| Crystal | Space group | Case | Theory | Remark | Result |
|---|---|---|---|---|---|
| thermal Mo ALD (Mo(N(CH3)2)4 + Zn(C2H5)2) on Mo(110) | - | doses: 10 Pa for 2 s then 100 Pa for 10 s, with 5 s purges | a mean-field microkinetic model on optB88-vdW//rev-vdW-DF2 (worse than guessing on published processes) | this model missed its lab check; the model has no sink for the precursor's carbon, so any that stays limits growth; saturation is unsure, as dense layers rebuild the surface; the cycles deposit an excess of the co-reactant's metal, with solid C favoured; the outcome rests on a by-product's vapour pressure, which is very unsure | net Mo growth per cycle (100 °C) 0.00 atoms/nm² |
| monoclinic P21/c Hf0.5Zr0.5O2 | - | film constrained in plane to the (001) net of the polar phase, biaxially strained by +3%, own lowest-energy orientation, alloy modeled by one Hf16Zr16O64 SQS | r²SCAN+rVV10 | not checked against measurements | energy relative to the polar Pca21 film -105.2 meV per formula unit |
| hexagonal Zr5GeSb3 | P63/mcm | r²SCAN geometry | LAK + Boltzmann transport with a constant relaxation time | the same calculation in r2SCAN missed its lab check on Hall coefficients for a constant mean free path | ordinary weak-field Hall coefficient at 295 K (negative if electron-like) (field along a) -24.4 ×10⁻¹⁰ m³/C; ordinary weak-field Hall coefficient at 295 K (negative if electron-like) (field along c) -8.90 ×10⁻¹⁰ m³/C; ordinary weak-field Hall coefficient at 295 K (negative if electron-like) (averaged over directions) -19.2 ×10⁻¹⁰ m³/C |
| amorphous In-Ga-Zn oxide (In:Ga:Zn = 1:1:2) | - | O atom (bonded to 1 Ga and 2 Zn; 2.95 Å from the defect) at an O vacancy holding one H (charge -1; as H on metal; the missing O was bonded to 2 Ga and 1 Zn; nearest metals In at 1.8 Å, Zn at 2.1 Å, Ga at 2.7 Å, In at 3.0 Å and Ga at 3.1 Å) | r²SCAN | such values missed their lab check; a learned potential made the glass; it may ionize in a larger cell; metals trap two of the electrons, and in HSE06 such forms are almost never as stable as charge +1 | quadrupole coupling C_Q of ¹⁷O 5.89 MHz; field-gradient asymmetry η 0.64 |
| gaseous AlMe2(hfac) | - | name: (hexafluoroacetylacetonato)dimethylaluminium | ωB97M-V//ωB97X-D3(BJ) | - | change in the cation's energy on relaxing from the neutral's geometry -0.71 eV; change in the anion's energy on relaxing from the neutral's geometry -0.50 eV |
| Pca2_1 Hf0.5Zr0.5O2(111) ferroelectric capacitor with N-terminated VN(111) electrodes under short-circuit boundary conditions | - | NaCl-type VN strained onto a cation-ordered film of 6 cation planes, sharp-interface monodomain model, polarization relative to the cubic CaF₂-type structure | LDA on r²SCAN+rVV10 geometries | the same calculation in HSE06 missed its lab check; the electrode is strained by up to 6.9%; an electrode reconstructed | electron barrier (interface that the polarization points away from) 1.36 eV; electron barrier (interface that the polarization points toward) 1.25 eV; hole barrier (interface that the polarization points away from) 2.59 eV; hole barrier (interface that the polarization points toward) 2.70 eV |
| an adlayer of CN on Ru(10-15) | - | 1.35 nm² cell | r²SCAN+rVV10//rev-vdW-DF2 | the surface itself rearranges; a forced packing, past saturation | mean formation energy per adsorbate (17.7 per nm², against CH4(g), NH3(g) and H2(g)) 3.28 eV |
| gas-phase reaction SiH3(NEt2) + HF → SiH3F + HNEt2 | - | - | PBE0-D3(BJ) | - | magnitude of the transition state's imaginary frequency 455 cm-1; F-H distance in the transition state (breaking bond) 1.269 Å; Si-N distance in the transition state (breaking bond) 1.841 Å; N-H distance in the transition state (forming bond) 1.160 Å; Si-F distance in the transition state (forming bond) 2.268 Å |
| gas-phase dissociative electron attachment e⁻ + Hf(NMe2)3(OiPr) → Hf(NMe2)3⁻ + OiPr | - | - | B2GP-PLYP-D3(BJ)//ωB97X-D3(BJ) | not checked against measurements | thermochemical threshold energy at 0 K 5.28 eV |
| hydrogen-passivated (2×1) reconstruction of the silicon (001) surface, outside the reaction site | - | reaction Si2H6(g) → SiH3* + SiH3* (dissociative adsorption; SiH3 goes to the Si atom and SiH3 to the Sn atom) at the two atoms of one dimer (bare Si and bare Sn), surface cell area 2.36 nm² | transition-state theory on RPBE//r²SCAN+rVV10 | r2SCAN+rVV10 missed its lab check on barriers; one fragment hasn't reached its own site | log10 of the rate of crossing the barrier in s⁻¹ (from the gas at 1 Torr, per free site, 400 °C) -4.9; log10 of the rate of crossing the barrier in s⁻¹ (from the gas at 1 Torr, per free site, 600 °C) -3.4; log10 of the rate of crossing the barrier in s⁻¹ (from the gas at 1 Torr, per free site, 800 °C) -2.4; log10 of the rate of crossing the barrier in s⁻¹ (from the gas at 1 Torr, per free site, 1000 °C) -1.7 |
| hydroxylated α-cristobalite SiO2(101) (single silanols, 4.9 OH/nm²) | - | reaction O-SiHCl2* + H → O-SiHCl* + HCl (ligand's removal by a hydrogen atom; following O-H* + SiHCl3 → O-SiHCl2* + HCl; the grafted Si is bonded to one O of the surface), 1.63 nm² surface cell | RPBE//r²SCAN+rVV10 | not checked against measurements | activation barrier (from the adsorbed state) 0.49 eV; transition-state energy (relative to the separated reactants) 0.57 eV; reverse barrier (from the adsorbed products) 0.57 eV; overall barrier (largest rise from any state to a later one, desorption included) 0.57 eV |
| alpha-Ta2C | P-3m1 | r²SCAN geometry | r²SCAN + Boltzmann transport with a constant relaxation time | this method missed its lab check on Hall coefficients for a constant mean free path | ordinary weak-field Hall coefficient at 295 K (negative if electron-like) (field along a) -24.3 ×10⁻¹⁰ m³/C; ordinary weak-field Hall coefficient at 295 K (negative if electron-like) (field along c) -16.6 ×10⁻¹⁰ m³/C; ordinary weak-field Hall coefficient at 295 K (negative if electron-like) (averaged over directions) -21.7 ×10⁻¹⁰ m³/C |
| gaseous CH4 | - | name: methane | ωB97X-D3(BJ) | - | Hirshfeld charge on the C atom -0.16 e; Hirshfeld charge on each H atom 0.04 e |
| cubic Al | Fm-3m | B_i migration | PBEsol on rescaled r²SCAN geometries | the same calculation in r2SCAN missed its lab check on diffusivities | migration barrier for diffusion in three dimensions (without zero-point energy) 0.89 eV; migration barrier for diffusion in three dimensions (with zero-point energy from r2SCAN) 0.86 eV |
| cubic TiN | Fm-3m | open step along [11-2] on the N-terminated (111) surface, unreconstructed, one layer high, from the vicinal (153) surface with terraces 4.5 Å wide, second lowest-energy edge termination in PBEsol at midway chemical potentials, whose least coordinated atom is N with 2 neighbours, stoichiometric, for the N atom with 5 neighbours within 2.53 Å | GGA-PBEsol | - | outward displacement from the bulk site (normal to the vicinal surface) -0.11 Å; mean change in its bond lengths from the bulk 0.8 % |
| amorphous Si3N4 with 4.3 NH2 and 4.3 NH per nm² | - | reaction N-H* + SiMe3(NHSiMe3) → N-SiMe3* + SiMe3(NH2) (SiMe3(NHSiMe3) = hexamethyldisilazane), 1.16 nm² cell, gas at 10 Pa | transition-state theory on optB88-vdW//r²SCAN+rVV10 | not checked against measurements; its edge-sharing tetrahedra may be unusually reactive; one patch of a glass that a learned potential made; the slab has a lower form | Arrhenius activation energy of desorption of the gaseous product (250 °C) 0.84 eV; log10 of the rate constant of desorption of the gaseous product in s⁻¹ (250 °C) 10.2 |